First-principles data

Within r2SCAN, LiYbP$_4$O$_{12}$ (No. 15) is found to have a first-neighbor distance r(P–O) of 1.49 Å, a first-neighbor distance r(Li–O) of 1.96 Å and a first-neighbor distance r(Yb–O) of 2.24 Å.
Na$_2$InCrSe$_4$ (No. 10) was studied in r2SCAN, where its first-neighbor distance r(Cr–Se) equals 2.60 Å, its first-neighbor distance r(In–Se) equals 2.74 Å and its first-neighbor distance r(Na–Se) equals 2.93 Å.
Cs$_2$KGaF$_6$ (No. 225) was studied in r2SCAN, where its first-neighbor distance r(Ga–F) equals 1.91 Å, its first-neighbor distance r(K–F) equals 2.58 Å and its first-neighbor distance r(Cs–F) equals 3.19 Å.
Within r2SCAN, KBi(SO$_4$)Cl$_2$ (No. 19) is found to have a first-neighbor distance r(S–O) of 1.47 Å, a first-neighbor distance r(Bi–O) of 2.36 Å, a first-neighbor distance r(Bi–Cl) of 2.51 Å and a first-neighbor distance r(K–O) of 2.78 Å.
Ba$_3$Al$_2$ZrO$_8$ (No. 164) was studied in r2SCAN, where its first-neighbor distance r(Al–O) equals 1.70 Å, its first-neighbor distance r(Zr–O) equals 2.10 Å and its first-neighbor distance r(Ba–O) equals 2.40 Å.
Cs$_3$Rb$_2$CuSb$_2$ (No. 166) was studied in r2SCAN+rVV10, where its first-neighbor distance r(Cu–Sb) equals 2.47 Å, its first-neighbor distance r(Rb–Cu) equals 3.71 Å, its first-neighbor distance r(Cs–Sb) equals 3.76 Å and its nearest-neighbour Cs–Cs distance equals 3.91 Å.
tetragonal Cs₂ThBr₅Cl (I4mm, tetragonal) was studied in r2SCAN+rVV10, where its first-neighbor distance r(Th–Cl) equals 2.66 Å, its first-neighbor distance r(Th–Br) equals 2.83 Å and its first-neighbor distance r(Cs–Br) equals 3.89 Å.
NbNi$_8$ (No. 139) was studied in r2SCAN, where its nearest-neighbour Ni–Ni distance equals 2.46 Å and its first-neighbor distance r(Nb–Ni) equals 2.53 Å.
CrPSe$_3$ (No. 62) was studied in r2SCAN+rVV10, where its first-neighbor distance r(P–Se) equals 2.31 Å and its first-neighbor distance r(Cr–Se) equals 2.48 Å.
LaBi$_2$RuO$_8$ (No. 65) was studied in r2SCAN, where its first-neighbor distance r(Ru–O) equals 1.79 Å, its first-neighbor distance r(Bi–O) equals 2.18 Å and its first-neighbor distance r(La–O) equals 2.38 Å.
Ag$_8$GaAl$_4$ (No. 38) was studied in r2SCAN, where its first-neighbor distance r(Ag–Ga) equals 2.69 Å, its first-neighbor distance r(Ag–Al) equals 2.73 Å and its nearest-neighbour Ag–Ag distance equals 2.81 Å.
Within r2SCAN+rVV10, Ta$_2$RhTe$_6$ (No. 12) is found to have a first-neighbor distance r(Rh–Te) of 2.63 Å and a first-neighbor distance r(Ta–Te) of 2.75 Å.